crystal & method & remark & segregation energy from its most stable site in bulk Mo (negative if bound) [eV] \\
\hline
N diffusion along the Σ17 (530)[001] symmetric tilt grain boundary in bcc Mo & RPBE & the same calculation in r2SCAN missed its lab check & -1.78 \\